Calculated properties

compound; space group; case; method; remark; result; measured
Pt2PdNi4; R3m; -; EAM (force field); -; "shear modulus (Hill average) 56.51 GPa; Young's modulus (Hill average) 152.7 GPa; elastic constant C11 255.7 GPa; elastic constant C12 134.0 GPa; elastic constant C13 119.1 GPa; elastic constant C33 281.0 GPa"; -
Ta2Te3; P21/m; -; HSE; -; theoretical band gap 0.00 eV; -
Au2Ag; Pnma; (100) surface, thickness t = 5.8 Å; vdW-DF-C09; -; density of states within about 0.2 eV of the Fermi level 0.298 states/eV per atom; -
Ta3Mo3C4; P4mm; -; PET-OMat-S (machine-learned potential); -; volume 12.3 Å³ per atom; -
Ta3Mo; I4/mmm; (100) surface, thickness t = 4.6 Å; GGA-PBEsol; -; theoretical band gap 0.00 eV; -
hafnium ditelluride (HfTe2); P-3m1; neutral hafnium-site vacancy, Hf-rich chemical potentials, 27 atoms per supercell, biaxial ε∥ = -2.4% in (0001); PET-MAD-S 1.6 (machine-learned potential); doubtful: it includes the strain energy of another functional's geometry; formation energy 4.78 eV; -
La2Rh2In3; C2/m; -; MACE-MPA-0 (machine-learned potential); -; formation energy -0.66 eV per atom; -
Sb6STe8; -; neutral antimony-site vacancy (site 3 of 3) in a sheet, supercell of 30 atoms; r²SCAN; doubtful; work function 5.41 eV; -
Ta2Mo3; I4/mmm; vanadium-on-molybdenum substitution (14-fold site), 1/15 substitution; HSE; -; density of states within about 0.4 eV of the Fermi level 0.547 states/eV per atom; -
chalcopyrite copper gallium diselenide; -; tungsten-on-gallium substitution, 1/8 substitution; r²SCAN; -; "lattice constant a 5.607 Å; lattice constant c 11.16 Å; mean distance from the doped site to its 4 nearest neighbours 2.433 Å; change in volume per atom 0.509 %"; -
MgPtO3; R3c; indium-on-magnesium substitution, 1/8 substitution; GGA-PBEsol; doubtful; "reflectance at 589 nm 39.72 %; refractive index at 589 nm 3.924; extinction coefficient at 589 nm 1.340; refractive index at 193 nm 1.324; extinction coefficient at 193 nm 1.054"; -
Mg4ZnHg3F8; R-3m; -; PET-MAD-S 1.6 (machine-learned potential); -; "elastic constant C11 86.45 GPa; elastic constant C12 22.69 GPa; elastic constant C13 6.30 GPa; elastic constant C33 13.47 GPa; elastic constant C44 -1.02 GPa; highest zone-centre vibration of the computed cell 511.9 cm⁻¹"; -
Pd3In; Pm-3m; Ru substituting for In, 1 in 8; GGA-PBEsol; -; "density of states within about 0.4 eV of the Fermi level 0.776 states/eV per atom; spin polarisation near the Fermi level 1.54 %; largest spin moment on one atom 1.217 μB"; -
BaO2; Cmce; -; GGA-PBEsol; -; formation energy -1.93 eV per atom; BaO2 (I4/mmm): formation enthalpy = -634.3 kJ/mol (single crystal, 298 K)
Zr6BI12; R-3; niobium-on-zirconium substitution, 1/12 substitution; GGA-PBEsol; doubtful: the average over energy may be far from the value at the Fermi level itself, and can even change the other way; density of states within about 0.4 eV of the Fermi level 0.235 states/eV per atom; -
CuCNS; P63mc; Cd substituting for Cu, 1 in 8; PET-OMat-S (machine-learned potential); -; substitution energy 0.29 eV; -